Sb on Ge's site next to interstitial H in diamond-cubic Ge (Fd-3m) (at the measured lattice, charge 0, atom: Sb with 4 Ge at 2.62 to 3.03 Å, part of the defect) was studied in HSE06 ΔSCF on r2SCAN geometries (remark: such values missed their lab check, which had only other elements; one k-point can split like atoms by about 0.3 eV), where its Sb 3d core-level binding energy shift relative to substitutional Sb on the Ge site in charge state +1 equals -0.81 eV.